DFT results

A full inhibitor layer of pivalic acid (bound by tBuCOOH → C5H9O2* + ½ H2) on clean copper (111) surface (1.48 nm² cell, 3.4 molecules per nm²) was studied in r2SCAN+rVV10, where its work function equals 4.08 eV.

an ethylbenzene adlayer on Mo(111) (1.55 nm² cell, PhEt: ethylbenzene) was studied in rev-vdW-DF2 (remark: lies above a mixture of thinner and denser layers in rev-vdW-DF2), where its eΦ at an adsorbate coverage of 1.3 per nm² equals 3.43 eV and its mean net charge per adsorbate from Bader analysis, coverage 1.3 per nm² equals -1.19 e.

Within rev-vdW-DF2, a 1,3-cyclohexadiene overlayer on ruthenium(10-11) (0.93 nm² cell, chd: 1,3-cyclohexadiene) (remark: a forced packing, past saturation) is found to have an eΦ at an adsorbate coverage of 4.3 per nm² of 3.48 eV and a mean net charge per adsorbate from Bader analysis, coverage 4.3 per nm² of -0.48 e.